Calculated properties

diamond cubic Si (Fd3̄m), Ga at a substitutional site adjacent to Au at a substitutional site, charge -1, spin 1/2, about Cs symmetry, nucleus: Si with 4 Si at 2.35 to 2.37 Å, 2.36 Å from the atom with the most spin, mean of 2 alike
functional: PBEsol on HSE06 geometries
remark: the isotropic part lacks core polarization
isotropic hyperfine constant a(²⁹Si): -13.8 MHz
²⁹Si anisotropic hyperfine parameter b (with A∥ = a + 2b): -3.29 MHz

diffusion of the interstitial F along the coherent interface of C54 TiSi2(001) with O-terminated α-quartz SiO2(0001), matched at 1:1 surface cells, rotated by 0.1°, SiO2 strained by -2.9% and -3.4%, with a the shortest axis and c the longest
functional: RPBE
remark: the same calculation in r2SCAN missed its lab check; an idealized interface; some host atoms leave their sites in the lowest form
segregation energy of the defect from the TiSi₂ lattice interior (negative = trapped at the boundary): -3.68 eV

monoclinic HfO2 (P21/c), Li on Hf's site, charge -3, C1 symmetry, atom: the defect's Li, with 4 O as neighbours
functional: DFT-r2SCAN
highest local vibrational mode (LVM) frequency with only this atom allowed to move: 401 1/cm
Einstein-oscillator wavenumber ν̃_E for one atom vibrating along its second-stiffest axis in an otherwise rigid lattice: 297 1/cm
lowest vibrational wavenumber from the single-atom partial Hessian (all other atoms frozen): 242 1/cm

Si-terminated CoSi₂(111)/β-Si₃N₄(0001) coincidence interface with Mo on the Co site, one solute per 0.49 nm² of interface, lattice-matched at 4:1 surface cells with a 0° twist, mismatch strain of -1.2% and -1.2% taken up by Si₃N₄
functional: DFT-r2SCAN
remark: not checked against measurements; an idealized interface, with no sites tried inside the Si3N4; depends on the coverage, as the cell is narrow
segregation energy from its most stable form, off the lattice sites beside an empty Co site, in bulk CoSi2 (negative if bound) (most stable site): -1.30 eV